Relaxed structures from a DFT study of interstitial O at the metastable form of the coincidence interface of IrAl(110) with O-terminated α-quartz SiO2(0001)

They can include metastable forms and reference structures, such as a clean host or a free molecule. Learned potentials proposed many of the starting structures, and made any amorphous part.

A slab (Al63Ir63O73Si30), relaxed in r2SCAN with the first 38 atoms held:
229
Lattice="0 8.4671 0 -14.9678 0 0 0 0 36.99" pbc="T T F"
Si -12.256 1.557 15.006
Si -9.775 5.786 15.06
Si -14.774 5.717 15.226
Si -7.332 1.705 15.258
Si -2.222 1.683 15.301
Si -4.748 5.97 15.283
O -13.635 0.93 15.491
O -1.036 4.882 15.821
O -11.019 5.281 15.92
O -5.954 1.797 16.132
O -8.52 5.962 16.1
O -3.39 6.124 16.163
O -8.517 1.455 16.341
O -11.308 1.643 16.339
O -3.344 1.231 16.429
O -0.981 1.627 16.401
O -5.862 5.511 16.428
O -13.757 5.891 16.5
Al -14.227 0.885 17.113
Al -2.142 5.131 17.144
Al -4.931 0.855 17.307
Al -7.631 5.021 17.32
Al -10.831 0.613 17.726
Al -10.921 5.033 17.654
Al -1.972 0.691 17.846
Al -7.91 0.736 17.88
Al -13.835 4.81 17.919
Ir -12.252 2.88 18.032
Al -4.904 4.964 17.968
Ir -9.26 7.102 18.038
Ir -6.34 2.924 18.108
Ir -0.523 2.973 18.095
Ir -9.247 3.054 18.079
Ir -3.344 3.057 18.126
Ir -12.515 7.248 18.087
Ir -3.443 7.165 18.106
Ir -0.326 7.245 18.101
Ir -6.288 7.28 18.102
O -8.824 2.95 6.506
O -11.391 7.23 6.533
O -6.109 7.23 6.501
O -13.979 2.892 6.637
O -3.603 3.045 6.624
O -1.384 7.3 6.612
O -4.643 2.223 7.545
O -7.113 6.479 7.519
O -9.699 2.214 7.646
O -12.212 6.388 7.64
O -2.297 6.429 7.617
O -14.848 2.109 7.749
Si -8.727 3.461 8.037
Si -6.168 7.693 8.048
Si -11.303 7.661 8.089
Si -13.898 3.358 8.184
Si -3.753 3.422 8.188
Si -1.385 7.647 8.191
O -6.809 0.61 8.499
O -9.345 4.846 8.512
O -12.012 0.504 8.648
O -14.558 4.717 8.69
O -4.456 4.764 8.681
O -2.088 0.484 8.778
O -7.454 3.126 8.972
O -9.992 7.357 8.984
O -12.621 3.03 9.111
O -5 7.322 9.098
O -0.146 7.265 9.149
O -2.621 3.027 9.269
Si -6.961 1.736 9.637
Si -9.465 5.978 9.65
Si -12.07 1.656 9.771
Si -14.561 5.889 9.796
Si -4.508 5.94 9.777
Si -2.112 1.628 9.907
O -10.602 1.928 10.387
O -5.555 2.003 10.398
O -13.076 6.16 10.362
O -8.033 6.236 10.362
O -3.052 6.181 10.437
O -0.65 1.858 10.547
O -8.052 1.229 10.712
O -10.537 5.473 10.75
O -13.092 1.183 10.939
O -5.548 5.53 10.948
O -0.585 5.446 11.007
O -3.146 1.177 11.077
Si -9.484 1.393 11.428
Si -11.975 5.678 11.449
Si -7.042 5.706 11.529
Si -4.629 1.5 11.628
Si -2.052 5.72 11.623
Si -14.514 1.446 11.658
O -9.899 8.419 12.017
O -12.429 4.273 12.09
O -7.538 4.277 12.092
O -5.272 0.19 12.312
O -2.614 4.388 12.346
O -0.009 0.112 12.439
O -9.353 2.458 12.633
O -11.877 6.805 12.599
O -14.395 2.657 12.719
O -1.995 6.89 12.731
O -4.543 2.65 12.761
O -7.023 6.764 12.757
Si -10.856 7.893 13.213
Si -13.338 3.733 13.309
Si -8.475 3.653 13.253
Si -6.181 7.951 13.444
Si -3.585 3.74 13.455
Si -1.025 7.923 13.504
O -11.646 0.684 13.802
O -9.443 4.783 13.837
O -14.135 4.962 13.962
O -7.189 0.518 14.16
O -1.985 0.583 14.168
O -4.539 4.838 14.159
O -12.412 3.055 14.428
O -9.993 7.245 14.399
O -7.553 3.094 14.463
O -2.669 3.042 14.599
O -5.19 7.35 14.589
O -0.247 7.176 14.691
Ir -9.374 0.671 20.049
Al -13.833 2.77 19.978
Al -10.837 2.797 20.024
Ir -12.357 4.908 20.049
Al -10.862 7.022 19.96
Al -1.869 7.026 20.027
Ir -12.336 0.679 20.077
Ir -6.381 0.695 20.107
Ir -3.386 0.687 20.079
Ir -0.396 0.72 20.089
Al -7.861 2.808 20.065
Al -4.87 2.786 20.082
Al -1.897 2.819 20.115
Ir -9.378 4.923 20.077
Ir -6.384 4.921 20.09
Ir -3.37 4.942 20.128
Ir -0.373 4.914 20.075
Al -13.869 7.048 20.098
Al -7.862 7.017 20.056
Al -4.878 7.049 20.109
Al -13.84 0.697 22.134
Al -10.877 0.686 22.134
Al -7.874 0.686 22.145
Al -1.889 0.695 22.134
Al -13.86 4.916 22.122
Al -10.852 4.92 22.128
Al -7.892 4.923 22.147
Al -4.884 4.926 22.147
Al -4.878 0.691 22.162
Ir -12.356 2.808 22.174
Ir -9.372 2.785 22.182
Ir -6.377 2.803 22.204
Ir -3.389 2.804 22.204
Ir -0.37 2.796 22.195
Al -1.864 4.927 22.157
Ir -12.35 7.019 22.172
Ir -9.379 7.043 22.18
Ir -6.384 7.032 22.195
Ir -3.371 7.039 22.202
Ir -0.389 7.049 22.181
Ir -12.357 0.683 24.269
Ir -9.375 0.678 24.281
Ir -6.377 0.672 24.277
Ir -3.377 0.681 24.276
Ir -0.382 0.677 24.273
Al -13.856 2.8 24.314
Al -10.859 2.796 24.311
Al -7.874 2.799 24.287
Al -4.884 2.801 24.331
Al -1.869 2.801 24.28
Ir -12.354 4.91 24.259
Ir -9.374 4.915 24.275
Ir -6.384 4.922 24.268
Ir -3.377 4.914 24.26
Ir -0.374 4.921 24.263
Al -13.854 7.034 24.268
Al -10.869 7.037 24.297
Al -7.886 7.035 24.303
Al -4.874 7.033 24.29
Al -1.875 7.035 24.312
Al -13.876 0.71 26.403
Al -10.865 0.695 26.449
Al -7.875 0.687 26.405
Al -4.878 0.69 26.421
Al -1.865 0.685 26.393
Ir -12.345 2.791 26.376
Ir -9.338 2.802 26.39
Ir -6.404 2.811 26.373
Ir -3.345 2.812 26.364
Ir -0.417 2.837 26.381
Al -13.827 4.907 26.396
Al -10.88 4.918 26.403
Al -7.873 4.928 26.406
Al -4.867 4.923 26.379
Al -1.898 4.936 26.381
Ir -12.384 7.05 26.356
Ir -9.394 7.045 26.385
Ir -6.366 7.032 26.362
Ir -3.389 7.031 26.353
Ir -0.344 7.016 26.377
Ir -6.392 0.606 28.437
Ir -3.368 0.552 28.423
Ir -0.394 0.685 28.393
Al -4.836 2.847 28.415
Ir -0.399 4.923 28.418
Ir -9.343 5.002 28.434
Ir -6.374 4.956 28.419
Ir -3.35 4.992 28.436
Ir -9.374 0.602 28.497
Ir -12.359 0.83 28.503
Ir -12.396 4.795 28.463
Al -13.99 2.783 28.645
Al -10.707 2.878 28.605
Al -11.036 6.964 28.562
Al -7.837 7.053 28.59
Al -1.831 7.056 28.58
Al -4.885 7.015 28.669
Ir -13.841 7.123 28.775
Ir -1.93 2.711 29.02
Ir -7.867 2.743 29.094
Al -10.875 0.672 30.385
Al -1.876 4.613 30.407
Al -7.854 4.711 30.367
Al -13.861 5.392 30.392
Al -6.305 1.712 30.605
Al -3.433 1.677 30.591
O -4.863 1.872 31.539
